Simulation summary

At the DFT (PBEsol) level, Cu3S8Ti3 (R-3m) shows a total magnetic moment per atom of 0.00 μB/atom.